DFT results

[DFT-r2SCAN] Ti₄RhCu (Cmmm), lattice fixed to that of Hf₄RhCu: mean distance to the nearest neighbour = 2.840 Å, mean distance from the Ti site to its 13 nearest neighbours = 3.047 Å
[DFT-r2SCAN] TiCuPt₃Al (Amm2): calculated band gap = 0.00 eV
[PET-OMat-S (machine-learned potential)] PbCd₃S₂Se₂ (R3m): volume = 30.1 Å³/atom
[DFT-PBEsol] ScGa₂N₃ (Amm2): volume = 11.7 Å³/atom